Calculations on Rh₂V [Pnma] with DFT (r2SCAN) yield an electronic DOS in a window of about ±0.4 eV centered on the Fermi energy of 0.869 states/eV per atom. Calculations on GaZnSr [Imm2] with PET-MAD-S 1.6 (machine-learned potential) yield a min. optical phonon freq. at Γ (imag. as negative) of 48.34 1/cm. With TPSS, we obtain for an atomically thin sheet of HgTeSe₂ [C2/m] (3 layers) an electron affinity χ of 4.2 eV. Calculations on a neutral Pbᵢ center in ordered PbS₀.₇₅Se₀.₂₅ [Pmmm] (32-atom cell, from the pure elements) with rVV10 yield a defect formation energy of 2.7 eV. Calculations on Al₃Sc₅ [I4/mmm] with hybrid DFT (HSE06) (remark: doubtful: it includes the strain energy of another functional's geometry) yield a ΔHf of -0.4 eV per atom. Calculations on a neutral v_O center (next to 1 Ni and 2 Pt) in a sheet of NiPt₃O₈ (36-atom cell) with HISS yield an electron affinity χ of 7.2 eV. With DFT (r2SCAN), we obtain for the (001) surface of VCoAs [Pnma] (3.4 Å film) (remark: doubtful: it includes the strain energy of another functional's geometry) a surface energy σ of 1.8 J/m^2. With DFT (r2SCAN), we obtain for GaAlFe₃Re₃ [Fmmm] a magnetic moment per atom of 1.0 μB/atom. With rSCAN, we obtain for SnGe3 [Cmcm] an electronic DOS in a window of about ±0.4 eV centered on the Fermi energy of 0.041 states/eV per atom. Calculations on PdCu₂GeSe₄ [I-42m] with DFT (PBEsol) yield an electronic DOS in a window of about ±0.4 eV centered on the Fermi energy of 0.556 states/eV per atom. Calculations on RbKZrCl6 [I-4] with r2SCAN50 yield an atomic volume of 29 Å^3/atom. Calculations on Hg substituting for Sb in CrSbSe3 [Pnma] (1 in 8) with r2SCAN+rVV10 yield a cell spin magnetic moment of 23 Bohr magnetons and a largest local magnetic moment (spin contribution) of 3.046 Bohr magnetons. With DFT (r2SCAN), we obtain for a neutral Cr_In center in a sheet of CrInS₃ (20-atom cell) (remark: doubtful) an ionisation energy of 6.4 eV. With MACE-MPA-0 (machine-learned potential), we obtain for a Sc₂AsSe(11-20) slab [R-3m] (9.5 Å film) a surface energy σ of 1.0 J/m^2. With rMS-RPBEl, we obtain for a neutral N interstitial in TaFe4In [F-43m] (24-atom cell, from the pure elements) (remark: doubtful: it includes the strain energy of another functional's geometry) a defect formation energy of 1.7 eV. With PBEsol+D3(BJ), we obtain for NaBaHgBi [F-43m] (remark: doubtful: it includes the strain energy of another functional's geometry) a ΔHf of -0.6 eV per atom. With DFT (r2SCAN), we obtain for a neutral v_Al center (site 2 of 2) in ordered In₀.₂₅Al₀.₇₅N [Amm2] (32-atom cell) a cell spin magnetic moment of 3 Bohr magnetons and a largest local magnetic moment (spin contribution) of 0.619 Bohr magnetons. With DFT (PBEsol), we obtain for the (100) surface of Ba2GaAsP [Pmmn] (4.3 Å film) a theoretical electronic band gap of 0.0 eV. With DFT (LDA), we obtain for Al₂Rh₂Sr [P4/nmm] an electronic DOS in a window of about ±0.2 eV centered on the Fermi energy of 0.440 states/eV per atom. With DFT (r2SCAN), we obtain for alpha-elemental chromium an electronic DOS in a window of about ±0.4 eV centered on the Fermi energy of 0.680 states/eV per atom. With LAK, we obtain for Sc₄Sb₃S [Cmmm] an electronic DOS in a window of about ±0.4 eV centered on the Fermi energy of 0.331 states/eV per atom. With hybrid DFT (HSE06), we obtain for a PbLiCsSe₂(100) slab [C2/m] (7.6 Å film) a surface energy σ of 0.0 J/m^2. Calculations on a neutral Va_Pt center (site 3 of 3) in Ni₆Pt₅V [Immm] (36-atom cell, from the pure elements) with DFT (PBEsol) yield a defect formation energy of 2.2 eV. With DFT (r2SCAN), we obtain for LiSeAsS [Cm] a lattice parameter a of 5.453 angstrom, a unit-cell edge length b of 5.356 angstrom, a c-axis length of 5.649 angstrom and an angle between the a and c axes of the conventional cell of 93.58 °.